formula  space group  system  theory  remark  result
Al(OH)2(H2O)–NHAl(OH)2(H2O) + H2O (aqueous Al–N cleavage, AlN cluster model)  -  hydrolysis in pure water, 3 additional explicit water molecules  LC-ωPBE-D3(BJ)/SMD//B3LYP-D4  this method missed its lab check; the change with temperature is unreliable; the metal has fewer neighbors than in many solids, so may react far more easily than its film; the metal may hold too few waters; ωB97M-V's barriers on metals are below measured ones; forms with a further bridge, which can be much lower, were left out  lg(k/s⁻¹) per bond from Eyring theory in pure H2O at 80 °C 3.9; lg(k/s⁻¹) per bond from Eyring theory in pure H2O at 160 °C 4.0
glassy La2Hf2O7  -  reaction Hf-O + H2 → Hf-H + H-O of one molecule with one Hf-O bond, for one 1.98 Å Hf–O bond chosen for a low-energy transition state, attacked Hf bonded to 6 O, leaving O bonded to 1 Hf and 2 La at 106° and 128° to that bond  r²SCAN on r²SCAN+rVV10 geometries  the same calculation in r2SCAN+rVV10 missed its lab check on reaction energies; a learned potential made the glass; other bonds change too; the search is unsure in glasses with a metal; the attacked bond doesn't fully break; the energy may include a settling of the glass  product-state energy with the free molecule plus empty glass as the zero of energy (negative = more stable) 0.66 eV
elementary step Mo(CH2CHCHCH2)(CH2CHCCH2)* → Mo(CH2CHCHCH2)* + CH2CHCCH2* on Mo(110) at an O precoverage of 8.0 nm⁻²  -  slab cell with a surface area of 1.12 nm²  harmonic transition-state theory on optB88-vdW//rev-vdW-DF2  the same calculation in rev-vdW-DF2 missed its lab check on clean surfaces' barriers; the layer rearranges into a higher form than its reference, and a lower one may exist; DFT didn't follow the whole path  decadic logarithm of the forward rate coefficient in s⁻¹ at 200 °C 1.6; decadic logarithm of the forward rate coefficient in s⁻¹ at 300 °C 3.7; decadic logarithm of the forward rate coefficient in s⁻¹ at 400 °C 5.1; log₁₀(k_−1/s⁻¹), reverse step, per site with θ = 1 for each reacting adsorbate, T = 300 °C 2.3
a-InZnO (In:Zn = 1:3)  -  Zn atom (bonded to 4 O at 1.88 to 2.02 Å), no defects, quench #6  LAK on r²SCAN geometries  such values missed their lab check; a learned potential made the glass  ⁶⁷Zn quadrupole coupling C_Q (eQV_zz/h) 26.4 MHz
niobium(III) nitride  Fm-3m, no. 225  (110)[1-10] shear at a constant hydrostatic pressure of 4 GPa, other stress components relaxed, stress and strain relative to the hydrostatic state  RPBE  not checked against measurements; in r2SCAN the structure is unstable, or nearly so, even before it's strained; earlier instabilities weren't tested  theoretical shear strength at the first true-stress peak 24.2 GPa; engineering shear strain at peak shear stress 17.5 %
uncovered (111) face of rhodium  -  band of the umbrella of CH3 bonded to N (mixed with the antisymmetric deformation of CH3 bonded to Si; 2 modes per cell) at the reacting site after the step SiMe3(NMe2) → SiMe3* + NMe2*, 1.0 nm² per periodic cell  r²SCAN+rVV10  such values missed their lab check in r2SCAN+rVV10; the product may have lower forms  intensity-weighted ⟨ν̃_harm⟩ 1433 1/cm; harmonic wavenumber after deuteration (H → D) 1036 1/cm
α-cristobalite SiO2(101) with a single-silanol density of 4.9 nm⁻²  -  reaction Al-O-H* + Sn(NMe2)4 → Al-O-Sn(NMe2)3* + HNMe2 (next cycle's ligand exchange; following O-H* + AlMe3 → O-AlMe2* + CH4 and then O-AlMe2* + H2O → O-AlMe(OH)* + CH4 and then O-AlMe(OH)* + H2O → O-Al(OH)2* + CH4; the grafted Al is bonded to one O and one OH of the surface), A_cell = 1.63 nm²  rev-vdW-DF2//r²SCAN+rVV10  not checked against measurements; includes a rearrangement of the surface; the starting surface has a lower form  reactant adsorption energy (negative if bound) -1.51 eV
C-type (bixbyite) In2O3(111) without adsorbates  -  surface In atom (bonded to 5 O, and to F of the adsorbate; 1.0 Å below the adsorbate-free surface's top heavy atom; one of 4 alike) beside reacted NF3 (split into NO (with O from the slab, on O) and 3 × F (on In)), surface coverage 0.56 nm⁻²  HSE06 ΔSCF on r²SCAN+rVV10 geometries  its lab check passed, but had no case like this; its calibration, in a metal, may not carry over; other products may be lower  BE(In 3d5/2) relative to E_vac of the surface prior to adsorption (single-line experimental calibration) 449.75 eV
a-InGaO (In:Ga = 1:1)  -  O atom (bonded to 2 In and 1 Ga at 1.92 to 2.10 Å), no defects, quench #6  r²SCAN with semicore states  such values missed their lab check; a learned potential made the glass  ¹⁷O NMR quadrupolar coupling parameter C_Q 4.34 MHz
a-InZnO (In:Zn = 5:1)  -  In atom (bonded to 5 O and 1 H; to 5 O without the defect; 2.18 Å from the defect) at an O vacancy holding two H (charge 0; as two H on metals; the missing O was bonded to 3 In; nearest metals In at 2.0 Å, In at 2.1 Å, In at 2.2 Å, In at 3.3 Å and Zn at 3.3 Å)  r²SCAN  not checked against measurements; a learned potential made the glass; with the core hole its sign may differ  In 1s binding energy shift without final-state effects, relative to the In average in the defect-free film 0.80 eV; In 1s BE shift (initial state only, same atom, defective minus pristine) 0.58 eV
substrate-free 1L-GaS with one adsorbed Pd atom  -  -  rev-vdW-DF2  such values missed their lab check  (1+/0) CTL above the VBM 0.02 eV; donor ionization energy (1+/0) 2.41 eV; ε(+1/0) vs. vacuum -6.42 eV
Dy2O3  Ia-3  Nb on Dy's site, on the 8a site with 6 O neighbours at a mean 2.28 Å  DD-RSH-CAM  a charge may not be stable  lower end of the stable charge-state range -2 e
hydroxylated hexagonal La2O3(0001), with 10.0 OH per nm²  -  band of the O-H stretch of OH bonded to three La (the lower in wavenumber of 2 such; one mode per cell) at the reacting site before the step O-H* + O-HfCl3* → (O)2HfCl2* + HCl (earlier: HfCl4 binds at O-H and loses Cl as HCl), 1.2 nm² cell  GGA-PBEsol  one of several forms of this termination  mean internuclear distance r of the bonds taking part in the stretch 0.974 Å
aluminum-doped tetragonal ZrO2 (space group P42/nmc) with Al on 12.5% of its cation sites and compensating vacancies on 3.12% of its O sites  -  on a (001) polar-phase template at 0% epitaxial strain, in its own energetically favored orientation, one Zr28Al4O62 quasirandom configuration  r²SCAN+rVV10  the tetragonal cell is distorted, and is tetragonal only on average  effective coordination number (ECN) of Al 4.2; average bond length of Al 1.820 Å; effective coordination number (ECN) of Zr 6.5; average bond length of Zr 2.143 Å; effective coordination number (ECN) of O 3.0; average bond length of O 2.087 Å
4H-carborundum  -  Ru_{Si}, 4H polytype, charge +1, spin 1/2, on the hexagonal site of Si, about C1 symmetry, nucleus: Si with 4 C at 1.87 to 1.91 Å, 3.11 Å from the atom with the most spin  PBEsol on HSE06 geometries  sensitive to the k-mesh  N↑ − N↓ in the atom's Voronoi cell 0.014 electrons
substitutional Sn on an Ga site with added F near the amorphous HfO2/amorphous InGaZnO4 interface  -  at a depth of 6.2 Å in amorphous InGaZnO4 from interface 1  HSE  one site in one model; shallow levels aren't counted  stable defect charge from VBM to CBM of amorphous InGaZnO4 0.00 e